First-principles data

r2SCAN meta-GGA gives S on N's site next to a vacancy of Al in wurtzite AlN (P63mc) (remark: S_N–v_Al can rearrange into a lower defect) a lowest energy found relative to the nearest pair (charge -2, 3.08 Å apart) of 1.83 eV, a lowest energy found relative to the nearest pair (charge -2, 3.64 Å apart) of 2.02 eV and a lowest energy found relative to the nearest pair (charge -2, 4.37 Å apart) of 1.96 eV.
RPA+ on r2SCAN's orbitals predicts that F_i diffusion in tetragonal zirconium dioxide (-1 charge state) (remark: With this defect the whole of the smaller supercell can distort from the tetragonal structure, and fall in r2SCAN by 0.4 eV; this method missed its lab check) has a migration barrier (in all three dimensions) of 1.34 eV.
r2SCAN meta-GGA predicts that Si on Hf's site next to Ti on Hf's site in monoclinic HfO2 (P21/c) (remark: the host may rearrange around Si_Hf–Ti_Hf(+2)) has a transition level above valence band (+2/+1) of -0.27 eV.
r2SCAN+rVV10 predicts that Cl6TaTl2 (C2/m) has a net magnetic moment of 0.00 μB per atom.